Computed values

When TiMoSi(001) [Pnma] (16.1 Å thick film) is calculated with vdW-DF2, the vacuum work function is 4.26 eV.
We ran DFT-r2SCAN on Bi substituting for Te (site 2 of 2) in InGa2TeSe2 [P3m1] (1 in 8) (remark: doubtful: the moment doesn't fit the electron count, so bands are partly filled on this k-mesh) and found that its calculated largest gap near EF is 0.201 eV and its calculated energy gap between occupied and unoccupied states is 0.000 eV.
When Ba₃Ge₄(100) [Immm] (10.6 Å thick film) is calculated with r2SCAN+SOC (remark: doubtful: it includes the strain energy of another functional's geometry), the surface energy γ is 0.40 J/m2.
When LaSc2Ga4 [Immm] is calculated with r2SCAN+SOC, the calculated Eg is 0.00 eV.
When Hf₂Zr₂VSe₁₀ [C2/m] is calculated with PBEsol+DMFT, the maximum long-time d-shell magnetic moment in the paramagnetic phase is 1.380 μ_B, the largest instantaneous d-shell magnetic moment is 2.083 μ_B and the effective mass enhancement is 2.302.
When D019 WIr₃(10-11) (6.4 Å thick film) is calculated with DFT-r2SCAN, the vacuum work function is 4.90 eV.
We ran M06-SX on a Se substitutional on S (next to 1 Cr and 2 Sb) in Sb₂CrS₆ [P-1] (1/24 substitution) and found that its cell spin magnetic moment is 10 μ_B and its largest atomic spin magnetic moment is 3.192 μ_B.
We ran HSE06+D3(BJ) on ordered Ga₀.₇₅Al₀.₂₅Se [P6₃mc] and found that its calculated largest gap near EF is 1.827 eV and its calculated energy gap between occupied and unoccupied states is 1.827 eV.
When the neutral Ge vacancy in La₈Ge₃AsTe₄ [R-3m] (relative to the pure elements, supercell of 32 atoms) is calculated with DFT (LDA) (remark: doubtful: it includes the strain energy of another functional's geometry), the formation energy is 2.68 eV.
We ran DFT-r2SCAN on IrAl₆Si₂ [P-62m] and found that its mean atomic volume is 16.0 Å³ per atom.
We ran SOGGA on NiCu₂Si [Fmmm] and found that its calculated Eg is 0.00 eV.
When Nb₂TiMoC₄ [I-4m2] is calculated with DFT-PBEsol, the calculated Eg is 0.00 eV.
We ran PET-OMAD-S (machine-learned potential) on ordered Cd₀.₂Hg₀.₂Mg₀.₁Zn₀.₅Se [Pm] and found that its G_Hill is 19.41 GPa, its E_VRH is 52.06 GPa, its max. Γ phonon freq. (computed cell) is 297.7 cm-1, its formation energy referenced to the R3m phases of CdHgZn₃Se₅ and CdHgMg₃Se₅ is 3.241 meV per atom, its Poisson's ratio νH in the Hill approximation is 0.341 and its isotropic aggregate VP is 3.713 km s⁻¹.
We ran SevenNet-l3i5 (machine-learned potential) on a neutral Pd vacancy in MnPd2Ga [I4/mmm] (32-atom cell, from the pure elements) and found that its formation energy is 1.24 eV.
When the (11-20) surface of IrCo4Ag3 [P3m1] (6.7 Å film) is calculated with BLYP, the vacuum work function is 3.86 eV.
We ran DFT-r2SCAN on YPdGa [Pnma] and found that its mean atomic volume is 19.6 Å³ per atom.